According to DFT (r2SCAN), AgCd2(PO4)2 in I4cm has a total magnetic moment per atom of 0.00 μ_B/atom.
According to DFT (r2SCAN), Lu3FeCo2C3 in P-4m2 has a density ρ of 9.38 g/cm^3, an energy relative to competing phases of 42 meV/atom, a cohesive energy of 5.91 eV atom⁻¹ and a D(EF) of 0.38 per eV per atom.
According to DFT (PBEsol), spinel LiRh2O4 has a largest site-resolved magnetic moment of 0.24 Bohr magnetons, a magnetization of 0.13 T and a magnitude of the spin polarization at the Fermi level of 30 %.
At the DFT (r2SCAN) level, Ir2O2F3 in Imm2 shows a density ρ of 9.61 g/cm^3, a cohesive energy of 4.45 eV atom⁻¹ and a D(EF) of 0.284 per eV per atom.
At the HSE06+D3 level, BaMg2SbAs in Pnma shows a theoretical bandgap energy of 1.26 eV.
At the PBEsol+DMFT at 600 K level, Ba3CrS5 in P63/mcm shows a magnetic-ion contribution to the states at the poorer edge of that gap of 0.00 %.
At the r2SCAN+rVV10 level, Bi2Cu2O5 in R-3m shows an E_f of -0.85 eV atom⁻¹.
At the DFT (r2SCAN) level, Cr5Ge in P4/nmm shows a largest site-resolved magnetic moment of 2.75 Bohr magnetons, a magnetization of 0.30 T and a magnitude of the spin polarization at the Fermi level of 99 %.